Simulation summary

With r2SCAN+rVV10 on rescaled r2SCAN geometries, we obtain for the bound Cl–vacancy pair, with the vacancy on the Ti site, in titanium disilicide in Cmcm, orthorhombic (remark: not checked against measurements) a log10 of the vacancies per host atom needed to trap half of the Cl (100 °C) of -41.4, a log10 of the vacancies per host atom needed to trap half of the Cl (400 °C) of -23.4 and a log10 of the vacancies per host atom needed to trap half of the Cl (800 °C) of -15.1.

Calculations on the bound Cl–vacancy pair, with the vacancy on the C site, in hafnium carbide in Fm-3m, cubic with r2SCAN+rVV10 on rescaled r2SCAN geometries (remark: not checked against measurements) yield a log10 of the vacancies per host atom needed to trap half of the Cl (100 °C) of -72.6, a log10 of the vacancies per host atom needed to trap half of the Cl (400 °C) of -39.7 and a log10 of the vacancies per host atom needed to trap half of the Cl (800 °C) of -24.4.

Calculations on the bound Cl–vacancy pair, with the vacancy on the W site, in ditungsten carbide in P-31m, trigonal with r²SCAN (remark: not checked against measurements) yield a log10 of the vacancies per host atom needed to trap half of the Cl (100 °C) of -52.0, a log10 of the vacancies per host atom needed to trap half of the Cl (400 °C) of -29.1 and a log10 of the vacancies per host atom needed to trap half of the Cl (800 °C) of -18.5.

Calculations on the bound Cl–vacancy pair, with the vacancy on the N site, in hafnium nitride in Fm-3m, cubic with RPBE on rescaled r2SCAN geometries (remark: not checked against measurements; the small cell strains the interstitial, raising its energy) yield a log10 of the vacancies per host atom needed to trap half of the Cl (100 °C) of -64.7, a log10 of the vacancies per host atom needed to trap half of the Cl (400 °C) of -35.6 and a log10 of the vacancies per host atom needed to trap half of the Cl (800 °C) of -22.1.